First-principles data

The initial uptake of tetrakis(dimethylamido)molybdenum after the inhibitor (dimethylamino)trimethylsilane (100 Pa; a full layer wherever it stays) on pair of bare Mo(110) and, as its reference, amorphous SiO₂ with 4.1 OH/nm² (precursor at 10 Pa) was studied in transition-state theory on r²SCAN+rVV10 (no better than guessing on published processes) (remark: this method missed its lab check on sticking probabilities; first steps on ideal surfaces, not a film's selectivity; one patch of a glass that a learned potential made; the slab has a lower form; this approach missed its lab check on selectivity; uptake on Mo(110) may be too high; uptake on SiO2 is rough), where its log10 uptake rate on Mo(110) minus log10 uptake rate on SiO₂ at 150 °C equals 16.1 and its log10 uptake rate on Mo(110) minus log10 uptake rate on SiO₂ at 250 °C equals 13.0.